compound; symmetry; case; theory; remark; result
tetragonal Ti₄Mn₃Fe; I4/mmm; uniaxial strain ε = +1.6% along [001]; GGA-PBEsol; -; "density of states within about 0.4 eV of the Fermi level 1.071 states/eV per atom; energy relative to the unstrained cell 3.212 meV/atom; uniaxial stress, positive in tension 4.883 GPa"
Zn3Hg3Se5Te; C2/m; -; HSE06 hybrid DFT; -; density of states within about 0.4 eV of the Fermi level 0.166 states/eV per atom
TiNiSi-type TiPtGe; -; -; mTASK; doubtful: the average over energy may be far from the value at the Fermi level itself, and can even change the other way; density of states within about 0.4 eV of the Fermi level 0.307 states/eV per atom
orthorhombic Ti₂Ag; Cmcm; -; v2-sregTM; -; "density of states within about 0.4 eV of the Fermi level 1.237 states/eV per atom; spin polarisation near the Fermi level 2.78 %; largest spin moment on one atom 0.462 μB"
Sn4PbAs2; P1; -; v2-sregTM; -; density of states within about 0.4 eV of the Fermi level 0.250 states/eV per atom
monoclinic Pb₅Si₄C₃; Pm; 1 GPa; mTASK; -; density of states within about 0.4 eV of the Fermi level 0.202 states/eV per atom
tetragonal URh₂Ge₂; I4/mmm; -; HSE12s; -; "density of states within about 0.4 eV of the Fermi level 0.346 states/eV per atom; largest spin moment on one atom 2.103 μB"
monoclinic RhNiSi₃Ge; Cm; -; GGA-PBEsol; doubtful: the average over energy may be far from the value at the Fermi level itself, and can even change the other way; density of states within about 0.4 eV of the Fermi level 0.269 states/eV per atom